Q: What does HSE06 give for Rb6MgTl6Sn6 (space group R-3)?
A: The computed minimum direct energy gap is 0.95 eV and the computed electronic band gap E_g with SOC included is 0.69 eV.

Q: What does HSE06 give for Mo9In2Na2Se11 (space group C2/c, monoclinic)?
A: The total magnetic moment per atom is 0.00 μ_B/atom.

Q: What does r2SCANh give for Ca3HgTi4O12 (space group P42212) (remark: without LO-TO splitting)?
A: The highest Γ-point phonon frequency is 837 cm⁻¹.

Q: What does r2SCAN+U give for ZnCu2O4 (space group I41/amd, tetragonal)?
A: The four-phonon contribution to the total scattering rate of heat-carrying phonons at 300 K (BTE, r2SCAN+U) is 7.2 %.

Task: estimate the r2SCAN result for ScHS (space group P42mc, tetragonal).
Answer: modulus of rigidity 87 GPa and Young's modulus of elasticity 207 GPa

Task: estimate the HSE06 result for GeSiB7As7 (space group Pmm2).
Answer: E_f -0.02 eV/atom

Q: What does r2SCANh give for Zn4CdMg3Si6As12S2 (space group R3, rhombohedral)?
A: The E_f is -0.46 eV/atom.

Q: What does r2SCAN+rVV10 give for ZrCa2N2 (space group R-3m, rhombohedral)?
A: The mass density is 3.84 g/cm^3, the energy relative to competing phases is 62 meV atom⁻¹, the cohesion energy is 5.41 eV/atom and the density of states at the Fermi level is 0.33 per eV per atom.

Q: What does r2SCAN+rVV10 give for AcKS2 (space group R-3m, rhombohedral)?
A: The modulus of rigidity is 23 GPa and the Young's modulus of elasticity is 58 GPa.

Q: What does r2SCAN give for Th2BiLa2O3NTe (space group Pm, monoclinic) (temperature: 300)?
A: The largest eigenvalue of κ_lat (r2SCAN, phonon BTE, T = 300 K) is 8.03 W m⁻¹ K⁻¹, the isotropic average of the lattice thermal conductivity tensor at 300 K without isotopic disorder (phonon Boltzmann equation, r2SCAN meta-GGA) is 5.36 W m⁻¹ K⁻¹, the 4ph scattering rate Γ_4ph normalised by the total rate for heat-carrying modes at 300 K (BTE with r2SCAN force constants) is 9.0 %, the MFP below which phonons contribute 50% of κ_lat at 300 K (r²SCAN, BTE) is 27.3 nm, the a-axis lattice thermal conductivity at 300 K (r2SCAN, phonon BTE) is 6.06 W m⁻¹ K⁻¹ and the b-axis lattice thermal conductivity at 300 K from the Boltzmann transport equation with r2SCAN is 8.03 W m⁻¹ K⁻¹.

Task: estimate the r2SCAN result for VNb2Si6 (space group C222, orthorhombic).
Answer: modulus of rigidity 151 GPa and Young's modulus of elasticity 356 GPa

Task: estimate the r2SCAN result for Sc5Si2S3 (space group C2/m, monoclinic).
Answer: V/N 18.9 Å3/atom

Q: What does r2SCAN+rVV10 give for Y3Ca2Se4I2 (space group P-3m1, trigonal)?
A: The lowest of the three principal plasma energies is 0.20 eV, the second-highest principal plasma energy divided by the highest is 1, the solar absorptance α_s (flat surface) is 49 %, the visible light transmittance of a film 200 nm thick is 15 %, the −Re(ε)/Im(ε) at a wavelength of 555 nm is 0.00 and the reflectivity at 555 nm is 4 %.

Q: What does r2SCAN+rVV10 give for GeIr2Te3 (space group P21, monoclinic)?
A: The modulus of rigidity is 90 GPa and the Young's modulus of elasticity is 223 GPa.

Task: estimate the PBEsol result for Zr2Ge (space group I4/mcm).
Answer: E_f -0.81 eV/atom

Q: What does r2SCAN+rVV10 give for Pt3Cs2Se4 (space group Fmmm, orthorhombic)?
A: The V/N is 28.5 Å3/atom.

Task: estimate the Boltzmann equation in r2SCAN result for NiMgF6 (space group R-3, rhombohedral) (temperature: 300).
Answer: r2SCAN direction-averaged lattice thermal conductivity κ_L at 300 K 10.2 W m⁻¹ K⁻¹, κ_lat along the lowest-conductivity axis (T = 300 K, BTE, r²SCAN) 9.21 W m⁻¹ K⁻¹, ratio of κ_L in the most conductive direction to that in the least conductive at 300 K (Boltzmann transport, r²SCAN) 1.33, average relative linewidth ⟨Γ/ω⟩ at 300 K from the r2SCAN phonon Boltzmann equation 1.84 % and ratio of coherence conductivity κ_c to total lattice thermal conductivity κ_L at 300 K (BTE with the r2SCAN functional) 3.29 %

Q: What does r2SCAN give for LaCaO2 (space group I41/amd, tetragonal)?
A: The V/N is 15.6 Å3/atom.

Task: estimate the r2SCAN result for AlY3O6 (space group Cmc21, orthorhombic).
Answer: bulk modulus B_0 152 GPa

Task: estimate the r2SCAN result for Bi2GeS4 (space group Pnma).
Answer: E_f -0.33 eV/atom

Task: estimate the r2SCAN with the gap of G0W0@r2SCAN, with independent particles result for AlLiP2S6 (space group P-31c, trigonal) (gap: G0W0).
Answer: maximum principal long-wavelength index of refraction 2.46 and Wemple–DiDomenico oscillator energy 7.3 eV

Task: estimate the r2SCAN+rVV10 result for Bi2SeS2 (space group Pnma, orthorhombic).
Answer: E_f -0.44 eV/atom

Q: What does Boltzmann equation in r2SCAN give for Bi4Sr3O9 (space group Cc, monoclinic) (temperature: 300)?
A: The r2SCAN direction-averaged lattice thermal conductivity κ_L at 300 K is 0.95 W m⁻¹ K⁻¹, the κ_lat along the lowest-conductivity axis (T = 300 K, BTE, r²SCAN) is 0.87 W m⁻¹ K⁻¹, the ratio of κ_L in the most conductive direction to that in the least conductive at 300 K (Boltzmann transport, r²SCAN) is 1.22, the average relative linewidth ⟨Γ/ω⟩ at 300 K from the r2SCAN phonon Boltzmann equation is 5.22 % and the ratio of coherence conductivity κ_c to total lattice thermal conductivity κ_L at 300 K (BTE with the r2SCAN functional) is 53.14 %.

Task: estimate the r2SCAN result for TcMo2Si (211) (space group P42/mmc, tetragonal).
Answer: workfunction 4.31 eV